Relaxed structures from a DFT study of Ti on Al's site at the 1/2⟨110⟩ 60° dislocation in Al (Fm-3m)

They can include metastable forms and reference structures, such as a clean host or a free molecule. Learned potentials proposed many of the starting structures, and made any amorphous part.

The defect in the dipole's cell (Al629Ti), relaxed in PBEsol with the first 420 atoms held:
630
Lattice="43.3893 0 -0.7098 1.2841 27.7781 0.7352 0 0 8.5178" pbc="T T T"
Al 42.283 10.453 -0.291
Al 39.009 12.646 -0.262
Al 27.617 3.15 -0.191
Al 22.583 3.271 -0.233
Al 24.313 5.518 -0.17
Al 40.767 8.048 -0.192
Al 37.442 10.248 -0.186
Al 36.067 0.99 -0.058
Al 32.639 3.179 -0.118
Al 37.671 3.33 -0.068
Al 29.294 5.449 -0.14
Al 34.268 5.519 -0.109
Al 39.254 5.678 -0.104
Al 26.018 7.792 -0.125
Al 30.944 7.769 -0.119
Al 21.109 7.94 -0.125
Al 35.867 7.873 -0.133
Al 41.154 1.187 -0.003
Al 42.734 3.523 -0.03
Al 2.209 8.272 0.344
Al 3.698 10.674 0.251
Al 0.896 5.864 0.652
Al 2.873 1.386 0.794
Al 4.491 3.717 0.83
Al 39.265 24.295 0.781
Al 44.328 24.488 0.819
Al 40.845 26.63 0.753
Al 41.233 19.77 0.943
Al 42.745 22.14 0.854
Al 8.019 1.49 0.991
Al 42.991 15.171 1.014
Al 39.718 17.365 1.043
Al 18.273 1.177 1.109
Al 13.153 1.408 1.09
Al 9.747 3.768 1.118
Al 6.125 5.994 1.135
Al 41.42 12.756 1.096
Al 38.171 14.949 1.142
Al 25.104 3.194 1.203
Al 20.053 3.373 1.179
Al 14.944 3.61 1.175
Al 21.814 5.596 1.242
Al 43.195 8.152 1.166
Al 39.868 10.345 1.187
Al 36.594 12.546 1.214
Al 33.527 0.907 1.316
Al 30.129 3.143 1.265
Al 35.153 3.246 1.332
Al 26.805 5.466 1.262
Al 31.78 5.468 1.298
Al 36.758 5.592 1.316
Al 16.768 5.804 1.251
Al 41.759 5.77 1.322
Al 11.492 6.012 1.274
Al 28.48 7.762 1.299
Al 33.406 7.808 1.298
Al 23.559 7.853 1.292
Al 18.676 8.045 1.302
Al 38.322 7.954 1.264
Al 13.914 8.303 1.338
Al 35.008 10.167 1.269
Al 38.609 1.086 1.392
Al 40.196 3.424 1.367
Al 9.278 8.399 1.398
Al 15.6 10.571 1.396
Al 17.28 12.84 1.433
Al 10.841 10.766 1.463
Al 12.485 13.056 1.479
Al 14.131 15.335 1.505
Al 9.285 15.421 1.545
Al 2.543 26.828 1.519
Al 4.59 8.361 1.597
Al 6.091 10.733 1.584
Al 7.673 13.087 1.55
Al 4.438 15.35 1.617
Al 1.169 17.57 1.647
Al 6.042 17.709 1.586
Al 10.927 17.733 1.557
Al 2.744 19.945 1.594
Al 12.593 20.028 1.586
Al 7.667 20.05 1.58
Al 4.342 22.299 1.57
Al 14.298 22.302 1.631
Al 9.317 22.37 1.6
Al 5.97 24.639 1.578
Al 7.621 26.969 1.622
Al 2.851 12.971 1.67
Al 16.026 24.549 1.694
Al 10.992 24.67 1.651
Al 12.698 26.944 1.728
Al 1.298 10.569 1.763
Al 17.784 26.762 1.766
Al 1.9 3.621 2.147
Al 38.295 26.529 2.14
Al 0.314 1.288 2.159
Al 3.465 5.945 2.217
Al 41.802 24.394 2.223
Al 43.389 26.731 2.198
Al 5.437 1.463 2.298
Al 43.678 19.864 2.326
Al 40.24 22.048 2.268
Al 7.12 3.751 2.441
Al 43.83 12.869 2.449
Al 42.132 17.473 2.403
Al 38.805 19.665 2.425
Al 15.714 1.298 2.523
Al 10.59 1.477 2.476
Al 42.283 10.453 2.548
Al 40.58 15.061 2.495
Al 27.617 3.15 2.649
Al 22.583 3.271 2.606
Al 17.508 3.488 2.596
Al 12.357 3.721 2.583
Al 40.767 8.048 2.648
Al 39.009 12.646 2.577
Al 32.639 3.179 2.722
Al 29.294 5.449 2.7
Al 24.312 5.518 2.669
Al 34.268 5.519 2.73
Al 19.304 5.694 2.663
Al 39.254 5.678 2.736
Al 14.176 5.92 2.684
Al 8.78 6.023 2.666
Al 26.018 7.792 2.714
Al 30.943 7.769 2.72
Al 21.109 7.94 2.714
Al 35.867 7.873 2.706
Al 16.274 8.166 2.736
Al 37.442 10.248 2.653
Al 36.067 0.99 2.781
Al 41.154 1.187 2.837
Al 37.671 3.33 2.771
Al 42.734 3.523 2.809
Al 11.592 8.408 2.785
Al 17.988 10.436 2.791
Al 13.221 10.698 2.846
Al 6.946 8.365 2.88
Al 8.466 10.761 2.934
Al 14.886 12.964 2.875
Al 10.078 13.096 2.929
Al 11.711 15.399 2.942
Al 5.264 13.044 3.023
Al 6.861 15.402 2.995
Al 3.602 17.651 3.031
Al 8.484 17.739 2.988
Al 13.367 17.689 2.969
Al 5.204 20.01 3.003
Al 15.051 19.967 3.008
Al 10.131 20.057 3.002
Al 1.852 22.226 2.984
Al 6.83 22.35 3.002
Al 11.806 22.353 3.037
Al 3.457 24.572 2.968
Al 8.481 24.676 3.034
Al 5.082 26.911 2.983
Al 3.698 10.674 3.091
Al 2.017 15.271 3.087
Al 13.506 24.626 3.097
Al 10.161 26.978 3.105
Al 2.209 8.272 3.184
Al 15.237 26.868 3.173
Al 0.896 5.864 3.491
Al 2.873 1.386 3.633
Al 39.265 24.295 3.62
Al 40.845 26.63 3.592
Al 4.491 3.717 3.669
Al 42.745 22.14 3.694
Al 44.328 24.488 3.658
Al 8.019 1.49 3.83
Al 41.233 19.77 3.782
Al 18.273 1.177 3.948
Al 13.153 1.408 3.929
Al 41.42 12.756 3.935
Al 42.991 15.171 3.853
Al 39.718 17.365 3.882
Al 25.104 3.194 4.042
Al 20.053 3.373 4.018
Al 14.944 3.61 4.014
Al 9.747 3.768 3.958
Al 6.125 5.994 3.974
Al 43.195 8.152 4.005
Al 39.868 10.345 4.027
Al 38.171 14.949 3.981
Al 30.129 3.143 4.105
Al 26.805 5.466 4.102
Al 31.78 5.468 4.137
Al 21.814 5.596 4.082
Al 16.768 5.804 4.09
Al 11.492 6.012 4.114
Al 28.48 7.762 4.138
Al 33.406 7.808 4.137
Al 23.559 7.853 4.131
Al 18.676 8.045 4.142
Al 38.322 7.954 4.104
Al 35.008 10.167 4.108
Al 36.594 12.546 4.053
Al 33.527 0.907 4.155
Al 38.609 1.086 4.231
Al 35.153 3.246 4.171
Al 40.196 3.424 4.206
Al 36.758 5.592 4.155
Al 41.759 5.77 4.161
Al 13.914 8.303 4.177
Al 9.278 8.399 4.238
Al 15.6 10.571 4.235
Al 10.841 10.766 4.302
Al 17.28 12.84 4.272
Al 12.485 13.056 4.318
Al 14.131 15.335 4.344
Al 4.59 8.361 4.436
Al 6.091 10.733 4.423
Al 7.673 13.087 4.389
Al 9.285 15.421 4.384
Al 6.042 17.709 4.425
Al 10.927 17.733 4.397
Al 2.744 19.945 4.433
Al 12.593 20.028 4.425
Al 7.667 20.05 4.419
Al 4.342 22.299 4.409
Al 9.317 22.37 4.44
Al 5.97 24.639 4.417
Al 2.543 26.828 4.358
Al 2.851 12.971 4.509
Al 4.438 15.35 4.456
Al 1.169 17.57 4.487
Al 14.298 22.302 4.47
Al 16.026 24.549 4.533
Al 10.992 24.67 4.49
Al 7.621 26.969 4.461
Al 1.298 10.569 4.602
Al 17.784 26.762 4.605
Al 12.698 26.944 4.567
Al 0.314 1.288 4.998
Al 1.9 3.621 4.986
Al 38.295 26.529 4.98
Al 43.389 26.731 5.037
Al 5.437 1.463 5.137
Al 3.465 5.945 5.056
Al 40.24 22.048 5.107
Al 41.802 24.394 5.062
Al 42.132 17.473 5.243
Al 43.678 19.864 5.165
Al 10.59 1.477 5.316
Al 7.12 3.751 5.281
Al 43.83 12.869 5.289
Al 40.58 15.061 5.334
Al 38.805 19.665 5.265
Al 15.714 1.298 5.362
Al 22.583 3.271 5.445
Al 17.508 3.488 5.436
Al 12.357 3.721 5.422
Al 42.283 10.453 5.387
Al 39.009 12.646 5.417
Al 27.617 3.15 5.488
Al 29.294 5.449 5.539
Al 24.312 5.518 5.508
Al 19.304 5.694 5.502
Al 14.176 5.92 5.523
Al 8.78 6.023 5.506
Al 35.867 7.873 5.545
Al 40.767 8.048 5.487
Al 37.442 10.248 5.493
Al 36.067 0.99 5.62
Al 32.639 3.179 5.561
Al 37.671 3.33 5.61
Al 42.734 3.523 5.648
Al 34.268 5.519 5.57
Al 39.254 5.678 5.575
Al 26.018 7.792 5.553
Al 30.944 7.769 5.56
Al 21.109 7.94 5.553
Al 16.274 8.166 5.576
Al 11.592 8.408 5.624
Al 17.988 10.436 5.63
Al 41.154 1.187 5.676
Al 6.946 8.365 5.72
Al 13.221 10.698 5.685
Al 14.886 12.964 5.714
Al 8.466 10.761 5.773
Al 10.078 13.096 5.768
Al 6.861 15.402 5.835
Al 11.711 15.399 5.781
Al 8.484 17.739 5.827
Al 13.367 17.689 5.809
Al 5.204 20.01 5.842
Al 15.051 19.967 5.847
Al 10.131 20.057 5.841
Al 1.852 22.226 5.823
Al 6.83 22.35 5.841
Al 3.457 24.572 5.807
Al 5.082 26.911 5.823
Al 3.698 10.674 5.93
Al 5.264 13.044 5.863
Al 2.017 15.271 5.926
Al 3.602 17.651 5.871
Al 11.806 22.353 5.877
Al 13.506 24.626 5.936
Al 8.481 24.676 5.873
Al 10.161 26.978 5.945
Al 2.209 8.272 6.023
Al 15.237 26.868 6.012
Al 0.896 5.864 6.33
Al 40.845 26.63 6.432
Al 2.873 1.386 6.472
Al 4.491 3.717 6.508
Al 42.745 22.14 6.533
Al 39.265 24.295 6.459
Al 44.328 24.488 6.497
Al 41.233 19.77 6.622
Al 8.019 1.49 6.669
Al 42.991 15.171 6.692
Al 39.718 17.365 6.722
Al 18.273 1.177 6.787
Al 13.153 1.408 6.769
Al 9.747 3.768 6.797
Al 6.125 5.994 6.814
Al 43.195 8.152 6.845
Al 41.42 12.756 6.775
Al 38.171 14.949 6.82
Al 30.129 3.143 6.944
Al 25.104 3.194 6.882
Al 20.053 3.373 6.858
Al 14.944 3.61 6.853
Al 26.805 5.466 6.941
Al 21.814 5.596 6.921
Al 16.768 5.804 6.929
Al 38.322 7.954 6.943
Al 35.008 10.167 6.948
Al 39.868 10.345 6.866
Al 36.594 12.546 6.893
Al 33.527 0.907 6.995
Al 35.153 3.246 7.01
Al 40.196 3.424 7.046
Al 31.78 5.468 6.976
Al 36.758 5.592 6.995
Al 41.759 5.77 7
Al 11.493 6.012 6.953
Al 28.48 7.762 6.977
Al 33.406 7.808 6.976
Al 23.559 7.853 6.971
Al 18.676 8.045 6.981
Al 13.914 8.303 7.016
Al 38.609 1.086 7.071
Al 9.278 8.399 7.077
Al 15.6 10.571 7.074
Al 10.841 10.766 7.142
Al 17.28 12.84 7.112
Al 7.673 13.087 7.228
Al 12.485 13.056 7.157
Al 14.131 15.335 7.183
Al 9.285 15.421 7.223
Al 10.927 17.733 7.236
Al 4.342 22.299 7.248
Al 2.543 26.828 7.197
Al 4.59 8.361 7.275
Al 6.091 10.733 7.262
Al 2.851 12.971 7.348
Al 4.438 15.35 7.295
Al 1.169 17.57 7.326
Al 6.042 17.709 7.265
Al 2.744 19.945 7.273
Al 12.593 20.028 7.264
Al 7.667 20.05 7.258
Al 14.298 22.302 7.31
Al 9.317 22.37 7.279
Al 5.97 24.639 7.256
Al 10.992 24.67 7.33
Al 7.621 26.969 7.301
Al 1.298 10.569 7.442
Al 16.026 24.549 7.372
Al 17.784 26.762 7.445
Al 12.698 26.944 7.406
Al 0.314 1.288 7.838
Al 1.9 3.621 7.826
Al 38.295 26.529 7.819
Al 3.465 5.945 7.895
Al 40.24 22.048 7.947
Al 41.802 24.394 7.901
Al 43.389 26.731 7.876
Al 5.437 1.463 7.977
Al 43.678 19.864 8.005
Al 7.12 3.751 8.12
Al 43.83 12.869 8.128
Al 42.132 17.473 8.082
Al 38.805 19.665 8.104
Al 15.714 1.298 8.202
Al 10.59 1.477 8.155
Al 40.58 15.061 8.174
Al 17.508 3.488 8.275
Al 12.357 3.721 8.262
Al 19.304 5.694 8.341
Al 8.78 6.023 8.345
Al 14.176 5.92 8.362
Al 16.274 8.166 8.415
Al 11.592 8.408 8.464
Al 17.988 10.436 8.47
Al 13.221 10.698 8.524
Al 6.946 8.365 8.559
Al 8.466 10.761 8.613
Al 14.886 12.964 8.553
Al 10.078 13.096 8.607
Al 11.711 15.399 8.621
Al 13.367 17.689 8.648
Al 3.457 24.572 8.647
Al 5.264 13.044 8.702
Al 6.861 15.402 8.674
Al 3.602 17.651 8.71
Al 8.484 17.739 8.667
Al 5.204 20.01 8.681
Al 15.051 19.967 8.687
Al 10.131 20.057 8.68
Al 1.852 22.226 8.663
Al 6.83 22.35 8.681
Al 11.806 22.353 8.716
Al 8.481 24.676 8.713
Al 5.082 26.911 8.662
Al 2.017 15.271 8.766
Al 13.506 24.626 8.776
Al 10.161 26.978 8.784
Al 15.237 26.868 8.852
Al 25.913 0.873 -0.267
Al 20.831 1.052 -0.305
Al 30.99 0.851 -0.16
Al 34.174 12.467 -0.154
Al 27.685 10.09 -0.097
Al 32.568 10.111 -0.124
Al 22.815 10.21 -0.079
Al 29.319 12.412 -0.082
Al 30.944 14.733 -0.088
Al 24.487 12.487 -0.043
Al 26.125 14.801 -0.012
Al 29.304 19.423 0.053
Al 24.662 19.464 0.128
Al 27.217 21.814 0.196
Al 28.899 24.057 0.337
Al 23.698 24.183 0.279
Al 32.516 21.828 0.359
Al 25.468 26.401 0.37
Al 30.605 26.338 0.473
Al 34.131 24.107 0.64
Al 35.743 26.434 0.667
Al 37.717 21.953 0.814
Al 23.376 0.949 1.127
Al 36.398 19.547 1.11
Al 28.449 0.843 1.196
Al 34.907 17.145 1.212
Al 25.247 10.13 1.332
Al 30.125 10.086 1.312
Al 31.744 12.423 1.309
Al 33.347 14.775 1.279
Al 20.391 10.31 1.355
Al 26.903 12.426 1.357
Al 22.069 12.575 1.393
Al 28.526 14.745 1.37
Al 23.712 14.832 1.432
Al 30.121 17.07 1.369
Al 31.634 19.454 1.416
Al 18.934 15.112 1.467
Al 25.364 17.086 1.476
Al 20.613 17.383 1.51
Al 15.798 17.611 1.54
Al 26.982 19.409 1.474
Al 22.327 19.647 1.569
Al 17.497 19.884 1.586
Al 29.881 21.81 1.637
Al 24.436 21.88 1.614
Al 19.318 22.129 1.632
Al 26.272 24.076 1.718
Al 21.116 24.327 1.701
Al 28.026 26.343 1.818
Al 22.908 26.51 1.771
Al 31.518 24.076 1.868
Al 33.184 26.361 2.009
Al 35.153 21.87 2.091
Al 36.716 24.198 2.153
Al 20.832 1.052 2.535
Al 37.313 17.25 2.536
Al 25.916 0.877 2.572
Al 35.759 14.849 2.631
Al 30.991 0.854 2.681
Al 27.684 10.093 2.745
Al 32.568 10.11 2.715
Al 34.171 12.47 2.684
Al 32.5 17.092 2.714
Al 34.008 19.455 2.696
Al 22.814 10.207 2.761
Al 29.32 12.412 2.758
Al 24.482 12.478 2.799
Al 19.671 12.705 2.833
Al 30.928 14.745 2.753
Al 26.123 14.75 2.83
Al 21.32 14.97 2.871
Al 16.54 15.233 2.907
Al 27.736 17.092 2.856
Al 22.985 17.223 2.908
Al 18.211 17.504 2.948
Al 29.279 19.449 2.912
Al 24.693 19.478 2.953
Al 19.924 19.775 2.998
Al 27.193 21.795 3.009
Al 21.854 22.009 3.046
Al 16.798 22.226 3.057
Al 23.69 24.198 3.123
Al 18.565 24.447 3.12
Al 32.505 21.82 3.196
Al 28.894 24.068 3.174
Al 25.468 26.406 3.209
Al 20.345 26.639 3.189
Al 30.601 26.335 3.313
Al 34.135 24.103 3.479
Al 35.745 26.434 3.508
Al 37.716 21.952 3.652
Al 36.397 19.546 3.949
Al 28.449 0.842 4.036
Al 23.376 0.949 3.967
Al 34.905 17.147 4.047
Al 31.745 12.422 4.145
Al 33.342 14.777 4.117
Al 25.247 10.129 4.173
Al 30.125 10.084 4.154
Al 20.392 10.311 4.192
Al 26.903 12.421 4.205
Al 22.069 12.577 4.238
Al 28.528 14.741 4.216
Al 30.111 17.081 4.222
Al 23.713 14.834 4.27
Al 18.935 15.111 4.311
Al 25.364 17.093 4.287
Al 31.633 19.448 4.252
Al 20.614 17.382 4.351
Al 15.797 17.611 4.381
Al 26.97 19.442 4.403
Al 22.331 19.647 4.398
Al 17.497 19.884 4.426
Al 24.445 21.878 4.431
Al 29.887 21.813 4.456
Al 19.318 22.13 4.479
Al 21.117 24.326 4.543
Al 26.271 24.07 4.553
Al 22.909 26.506 4.619
Al 31.517 24.073 4.708
Al 28.022 26.335 4.662
Al 33.186 26.36 4.846
Al 35.148 21.87 4.929
Al 36.712 24.196 4.993
Al 25.912 0.869 5.412
Al 20.831 1.053 5.374
Al 37.31 17.25 5.374
Al 30.992 0.851 5.519
Al 34.173 12.468 5.523
Al 35.761 14.847 5.47
Al 32.516 17.081 5.547
Al 34.003 19.456 5.533
Al 27.686 10.088 5.586
Al 32.568 10.11 5.554
Al 22.817 10.21 5.599
Al 29.321 12.407 5.6
Al 24.487 12.485 5.642
Al 30.94 14.733 5.59
Al 19.67 12.703 5.673
Al 26.127 14.797 5.67
Al 21.324 14.97 5.715
Al 16.538 15.234 5.747
Al 27.742 17.134 5.718
Al 22.999 17.226 5.742
Al 18.216 17.508 5.788
Al 24.664 19.476 5.792
Al 29.293 19.462 5.763
Al 19.933 19.776 5.834
Al 27.234 21.818 5.832
Al 21.881 22.006 5.89
Al 16.801 22.226 5.897
Al 32.521 21.832 6.042
Al 28.899 24.053 6.015
Al 23.707 24.168 5.972
Al 18.562 24.452 5.959
Al 25.466 26.397 6.044
Al 20.343 26.638 6.029
Al 30.609 26.335 6.152
Al 34.139 24.108 6.318
Al 35.744 26.435 6.348
Al 37.714 21.952 6.491
Al 23.379 0.945 6.805
Al 36.394 19.546 6.787
Al 28.451 0.845 6.875
Al 34.909 17.142 6.887
Al 25.249 10.131 7.01
Al 30.127 10.082 6.992
Al 20.392 10.312 7.032
Al 26.903 12.448 7.04
Al 31.748 12.42 6.987
Al 33.354 14.77 6.956
Al 30.15 17.06 7.041
Al 22.071 12.582 7.075
Al 28.531 14.766 7.055
Al 23.725 14.854 7.11
Al 18.935 15.112 7.149
Al 25.382 17.17 7.145
Al 31.65 19.452 7.091
Al 20.618 17.38 7.188
Al 15.799 17.611 7.22
Ti 26.964 19.496 7.205
Al 22.313 19.647 7.245
Al 17.5 19.882 7.266
Al 24.645 21.83 7.281
Al 29.841 21.785 7.31
Al 19.312 22.131 7.315
Al 26.295 24.115 7.397
Al 21.127 24.319 7.382
Al 31.514 24.067 7.549
Al 28.039 26.341 7.5
Al 22.907 26.511 7.454
Al 33.181 26.356 7.684
Al 35.154 21.87 7.77
Al 36.713 24.196 7.833
Al 37.31 17.25 8.213
Al 35.762 14.846 8.31
Al 32.52 17.078 8.393
Al 34.006 19.455 8.377
Al 19.669 12.704 8.512
Al 21.324 14.97 8.544
Al 27.747 17.121 8.508
Al 16.537 15.234 8.586
Al 22.996 17.226 8.59
Al 18.217 17.508 8.626
Al 19.932 19.778 8.679
Al 21.877 22.005 8.721
Al 16.801 22.226 8.736
Al 18.562 24.451 8.797
Al 20.342 26.64 8.867
